With HSE06@PBE, we obtain for a sheet of GeS an ionization energy of 5.4 eV.